DFT results

[the study of a molecule's splitting in DFT (r2SCAN, on a path from the gas that only a learned potential relaxed)] CaCu3Mn2Ru2O12 in Pn-3, no. 201, (110) slab (remark: on the second side of (110)): barrier to splitting gaseous H2O in r2SCAN = 0.00 eV
[r2SCAN+rVV10, against HSE06's band edges] ordered CdTe0.875Se0.125 in F-43m, no. 216, nickel at an interstitial site: defect's donor level, below the conduction-band bottom = 0.34 eV, defect's deepest level, from the nearer band edge = 0.34 eV
[DFT-r2SCAN] Y2PdIn in Fm-3m: bulk modulus = 78 GPa
[RPBE] intermetallic ZrIn in P4/mmm, no. 123, (101) slab: adsorption energy of H by RPBE = -0.59 eV, adsorption energy of OH by RPBE = -1.40 eV, adsorption energy of H less that of OH by RPBE = 0.82 eV
[a learned potential, harmonic, on a structure that the potential relaxed and DFT didn't] Sc8SnSi7O28 in Cm: lowest optical phonon at Γ (negative if imaginary) by a learned potential = -47 cm⁻¹, highest phonon at Γ without the LO shift by a learned potential = 1204 cm⁻¹, lowest phonon among the waves that double the cell (negative if imaginary) by a learned potential = -49 cm⁻¹, most imaginary phonon (negative, or 0 if there is none) by a learned potential = -49 cm⁻¹, top of the phonon spectrum by a learned potential = 1242 cm⁻¹
[DFT-r2SCAN] intermetallic ZrRh2Cd in Fm-3m, no. 225, (110) slab: work function = 4.3 eV
[DFT-r2SCAN] K2Si4O9 in P-1, no. 2: density = 2.35 g/cm³, energy above competing phases = -4 meV/atom, cohesive energy = 5.92 eV/atom [lab value: K2Si4O9 (phase not stated): density = 2.335 g/cm³]
[r2SCAN+rVV10] Ag2CdSiSe2S2 in C2: volume = 23 Å³ per atom